Computed values

## gaseous SiF(NMe2)2⁻, singlet, anion of: bis(dimethylamido)fluorosilicon
ωB97X-D3(BJ) results
interatomic distance d(Si-F): 1.699 Å
minimum center–ligand bond length r(Si–N): 1.792 Å
longest Si–N distance from the central atom to a ligand: 1.836 Å
smallest angle between Si–F and Si–N bonds at the same Si atom: 94 degrees
widest F–Si–N angle: 102 degrees
N–Si–N valence angle: 96 degrees

## a Si dangling bond (backed by three N) with added S near the interface of SiO2 on Si3N4, 2.0 Å into the amorphous Si3N4 from interface 1
HISS results
remark: one site in one model; a lower structure may be missing; the same calculation in HSE06 missed its lab check
(0/-1) charge transition level above the a-Si3N4 VBM: 1.99 eV